When a neutral C atom on Si's site in clean Si(001)-2×1, strained by +1.5% in its plane (slab area 2.44 nm² per cell) is calculated with r²SCAN+rVV10 (remark: its k-points omit Γ, so the gap may be too wide), the highest occupied level of the slab (with C in the sixth atomic layer, relative to vacuum) is -5.25 eV, the lowest unoccupied level of the slab (with C in the sixth atomic layer, relative to vacuum) is -4.85 eV, the highest occupied level of the slab (with C in the ninth atomic layer, relative to vacuum) is -5.26 eV and the lowest unoccupied level of the slab (with C in the ninth atomic layer, relative to vacuum) is -4.85 eV.

We ran LAK on r²SCAN geometries on a Zn atom (bonded to 3 O; to 4 O without the defect; 2.26 Å from the defect) at an O vacancy (charge 0; the missing O was bonded to 1 In and 3 Zn; nearest metals Zn at 1.6 Å, In at 1.6 Å, Zn at 2.3 Å, Zn at 3.0 Å and Zn at 3.1 Å) in reduced-density amorphous InGaZnO4 (ρ = 4.75 g cm⁻³) (remark: such values missed their lab check; a learned potential made the glass; includes a lasting rearrangement of the glass; the sign means little, as η is near 1) and found that its ⁶⁷Zn C_Q is 41.5 MHz.

We ran rev-vdW-DF2//r²SCAN+rVV10 on BiMe3 adsorbed on hydroxylated α-Al2O3(0001), with 15.3 bridging OH per nm² (undissociated, 0.73 molecules/nm²) (remark: not checked against measurements) and found that its E_ad (negative values indicate attraction to the surface) is -0.43 eV.

We ran HSE06+rVV10 on r²SCAN+rVV10 geometries on one Ag atom on free-standing monolayer 1H-WS2 with two neighbouring S vacancies in the upper face (where it lands from above, in a periodic sheet of 79 atoms) and found that its E_HOMO vs. vacuum level on the side with the atom is -5.04 eV and its absolute LUMO level on the vacuum scale, atom side is -4.30 eV.

We ran ωB97M-V//ωB97X-D3(BJ) on the Rh(PF3)3 + PF3 dissociation channel of the isolated Rh(PF3)4 molecule (remark: not checked against measurements) and found that its BDE at 0 K is 1.22 eV.

When the reaction Ru(chd)(CO)3 → Ru(chd)(CO)3* (between the inhibitors; Ru(chd)(CO)3 = tricarbonyl(1,3-cyclohexadiene)ruthenium) at a full inhibitor layer of 3-hexyne (bound by hexyne → C6H9* + ½ H2; 3.2 per nm²), less one molecule per cell, on clean (0001) facet of Ru (lateral cell area 1.57 nm², under 10 Pa of gas) is calculated with transition-state theory on optB88-vdW//r²SCAN+rVV10 (remark: not checked against measurements; from a constrained structure, not a true saddle; other bonds change too; the inhibitors move aside, over an unknown barrier; the top may be a constrained point on the way into the layer; with estimated vibrations), the common logarithm of the rate coefficient for the reverse process (per second) at 250 °C is -7.5.

When an adlayer of iPr-amd on Ni/Si-terminated NiSi(010) (axes b < a < c) (1.73 nm² cell, iPr-amd: N,N'-diisopropylacetamidinate) is calculated with rev-vdW-DF2 (remark: not checked against measurements; a forced packing, past saturation), the coverage-dependent average formation energy per adsorbate, θ = 2.3 nm⁻², relative to CH4, NH3 and H2 in the gas phase is 5.78 eV.

When the fragmentation of surface-bound SiF3N(CH3)2 into surface-bound N(CH3)2 and SiF3 on the silicon-terminated (10-11) face of MoSi2 in its hexagonal form is calculated with harmonic transition-state theory on RPBE//rev-vdW-DF2 (remark: the saddle is mainly another motion than the bond's breaking), the base-10 logarithm of the per-site reverse rate constant in s⁻¹ at 300 °C and unit coverages is 3.4 and the log10 of the reaction probability per incident gas molecule at 300 °C is -15.9.